Computed values

monoclinic Cu2B2SSe3 (Pc, No. 7) by rev-vdW-DF2 (remark: doubtful: it includes the strain energy of another functional's geometry) => total energy minus that of the C2 configuration in which 50% of pairs are unlike 3.944 meV atom⁻¹
triclinic Ag2B2SSe3 (P1, No. 1), P1 atomic arrangement with 50% mixed pairs by HSE => total energy minus that of the C2 configuration in which 50% of pairs are unlike 1.552 meV atom⁻¹
Hg2Ge2PAs3 (C2), C2 order with 42% unlike pairs by LDA (remark: doubtful: it includes the strain energy of another functional's geometry) => total energy minus that of the C2 configuration in which 50% of pairs are unlike 3.987 meV atom⁻¹